compound & case & theory & remark & Cu 2p3/2 binding energy (referenced to the Fermi level, calibrated to one measured line) [eV] & copper 2p3/2 core-electron binding energy shift (ΔCEBE) from the same level in the substrate [eV] \\
\hline
clean Cu(111) & surface Cu atom (bonded to 9 Cu, and to Ga of the adsorbate; level with the adsorbate-free surface's top heavy atom; one of 3 alike) beside intact adsorbed GaMe, coverage 1.14 per nm² & PBEsol ΔSCF on r2SCAN+rVV10 geometries & its lab check passed, but had no case like this & 932.91 & 0.10 \\